Task: estimate the r2SCAN result for Ti3Ta2MoB4 (titanium tantalum molybdenum boride) in Amm2.
Answer: ⟨ε_2^inter⟩ (800–2500 nm) 29